r²SCAN gives BaMgAl [I4/mmm] a Fermi-level DOS projected onto Ba 5d orbitals (per eV per Ba atom) of 0.98 and a Fermi-level DOS projected onto Al 3p orbitals (per eV per Al atom) of 0.41.

r²SCAN predicts that monoclinic CuAl [Cm] has a Fermi-level DOS projected onto Cu 3d orbitals (per eV per Cu atom) of 0.062 and a Fermi-level DOS projected onto Al 3p orbitals (per eV per Al atom) of 0.13.

r²SCAN+rVV10 predicts that tetragonal CeSbTe [P4/nmm] has a Fermi-level DOS projected onto Ce 5d orbitals (per eV per Ce atom) of 0.095, a Fermi-level DOS projected onto Ce 4f orbitals (per eV per Ce atom) of 1.54, a Fermi-level DOS projected onto Sb 5s orbitals (per eV per Sb atom) of 0.021, a Fermi-level DOS projected onto Sb 5p orbitals (per eV per Sb atom) of 0.15, a Fermi-level DOS projected onto Te 5s orbitals (per eV per Te atom) of 0.00 and a Fermi-level DOS projected onto Te 5p orbitals (per eV per Te atom) of 0.038.

r²SCAN gives tetragonal YbB$_{2}$C [P4$_{2}$/mbc] a Fermi-level DOS projected onto Yb 5d orbitals (per eV per Yb atom) of 0.17, a Fermi-level DOS projected onto Yb 4f orbitals (per eV per Yb atom) of 1.11, a Fermi-level DOS projected onto B 2p orbitals (per eV per B atom) of 0.10 and a Fermi-level DOS projected onto C 2p orbitals (per eV per C atom) of 0.091.

r²SCAN gives orthorhombic Ca$_{6}$Cu$_{2}$Au [Immm] a Fermi-level DOS projected onto Ca 3d orbitals (per eV per Ca atom) of 0.70, a Fermi-level DOS projected onto Cu 3d orbitals (per eV per Cu atom) of 0.053 and a Fermi-level DOS projected onto Au 5d orbitals (per eV per Au atom) of 0.036.

r²SCAN gives Ti4In3 [P63/m] a Fermi-level DOS projected onto Ti 3d orbitals (per eV per Ti atom) of 0.64, a Fermi-level DOS projected onto In 5s orbitals (per eV per In atom) of 0.010 and a Fermi-level DOS projected onto In 5p orbitals (per eV per In atom) of 0.13.

r²SCAN gives Ca3Hf2TiAs6 [C2/m] a Fermi-level DOS projected onto Ca 3d orbitals (per eV per Ca atom) of 0.088, a Fermi-level DOS projected onto Hf 5d orbitals (per eV per Hf atom) of 0.19, a Fermi-level DOS projected onto Ti 3d orbitals (per eV per Ti atom) of 0.42, a Fermi-level DOS projected onto As 4s orbitals (per eV per As atom) of 0.001 and a Fermi-level DOS projected onto As 4p orbitals (per eV per As atom) of 0.10.

r²SCAN predicts that monoclinic Au$_{3}$In$_{4}$ [C2/m] has a Fermi-level DOS projected onto Au 5d orbitals (per eV per Au atom) of 0.068, a Fermi-level DOS projected onto In 5s orbitals (per eV per In atom) of 0.083 and a Fermi-level DOS projected onto In 5p orbitals (per eV per In atom) of 0.42.

r²SCAN gives tetragonal Sr$_{2}$Zn$_{5}$Al$_{3}$ [P$\bar{4}$m2] a Fermi-level DOS projected onto Sr 4d orbitals (per eV per Sr atom) of 0.72, a Fermi-level DOS projected onto Zn 3d orbitals (per eV per Zn atom) of 0.010 and a Fermi-level DOS projected onto Al 3p orbitals (per eV per Al atom) of 0.39.

r²SCAN predicts that orthorhombic Sr$_{10}$Si$_{10}$O [Immm] has a Fermi-level DOS projected onto Sr 4d orbitals (per eV per Sr atom) of 0.31, a Fermi-level DOS projected onto Si 3p orbitals (per eV per Si atom) of 0.21 and a Fermi-level DOS projected onto O 2p orbitals (per eV per O atom) of 0.023.

r²SCAN predicts that orthorhombic Li$_{2}$BaSi [Pmmn] has a Fermi-level DOS projected onto Ba 5d orbitals (per eV per Ba atom) of 0.11 and a Fermi-level DOS projected onto Si 3p orbitals (per eV per Si atom) of 0.16.

r²SCAN predicts that tetragonal Ba$_{2}$Mg$_{3}$AgSn$_{4}$ [P$\bar{4}$m2] has a Fermi-level DOS projected onto Ba 5d orbitals (per eV per Ba atom) of 0.29, a Fermi-level DOS projected onto Ag 4d orbitals (per eV per Ag atom) of 0.11, a Fermi-level DOS projected onto Sn 5s orbitals (per eV per Sn atom) of 0.027 and a Fermi-level DOS projected onto Sn 5p orbitals (per eV per Sn atom) of 0.56.